1. Zn2Ge (space group Fm-3m), on the lattice of Zn2Si: HSE06 hybrid DFT average DOS within approximately ±0.2 eV of the Fermi level 0.148 states/eV per atom
2. HfTiMoPd (space group P4mm): HSE06 hybrid DFT average DOS within approximately ±0.2 eV of the Fermi level 0.484 states/eV per atom, ⟨vF⟩ 5.002 10⁵ m/s
3. RhNiIn2 (space group Fm-3m): WC average DOS within approximately ±0.2 eV of the Fermi level 0.639 states/eV per atom, ⟨vF⟩ 5.350 10⁵ m/s
4. VW2 (space group I4/mmm), +3% shear strain between [001] and [110]: rev-vdW-DF2 average DOS within approximately ±0.2 eV of the Fermi level 0.460 states/eV per atom, ⟨vF⟩ 6.787 10⁵ m/s, ΔE vs. the undeformed cell 4.359 meV per atom, shear stress τ 3.005 GPa
5. HfTi2C2 (space group R-3m): HSE06 hybrid DFT average DOS within approximately ±0.2 eV of the Fermi level 0.446 states/eV per atom
6. Mg2ZrTaN4 (space group P2/m): HSE06 hybrid DFT average DOS within approximately ±0.2 eV of the Fermi level 0.168 states/eV per atom
7. CuSi2 (space group P4/mmm): HSE06 hybrid DFT average DOS within approximately ±0.2 eV of the Fermi level 0.233 states/eV per atom, ⟨vF⟩ 12.95 10⁵ m/s
8. Zr4Au (space group I4/mmm): r2SCAN meta-GGA average DOS within approximately ±0.2 eV of the Fermi level 0.888 states/eV per atom, directionally averaged bare plasma frequency 3.280 eV, intraband plasma frequency ωp (E ∥ c) 2.806 eV, ρ × λ (directional average) 17.16 10⁻¹⁶ Ω m², in-plane ρλ product 15.16 10⁻¹⁶ Ω m², c-axis resistivity scaling figure of merit (ρ0λ) 23.32 10⁻¹⁶ Ω m²
9. MgYZn2Al (space group I-4m2): r²SCAN+SOC average DOS within approximately ±0.2 eV of the Fermi level 0.395 states/eV per atom
10. TiWPtAl3 (space group Amm2): DFT (PBEsol) average DOS within approximately ±0.2 eV of the Fermi level 0.364 states/eV per atom
11. Fe2CrCSn (space group P4/mmm), +1.5% uniaxial strain along [001]: DFT (PBEsol) average DOS within approximately ±0.2 eV of the Fermi level 0.934 states/eV per atom, electron spin polarization in an energy window around EF -13.13 %, largest atomic spin magnetic moment 1.091 Bohr magnetons, ΔE vs. the undeformed cell 3.209 meV per atom, σ_uniaxial (tensile > 0) 5.952 GPa
12. gamma-MoC (space group P-6m2): sX-LDA average DOS within approximately ±0.2 eV of the Fermi level 0.180 states/eV per atom, ⟨vF⟩ 6.272 10⁵ m/s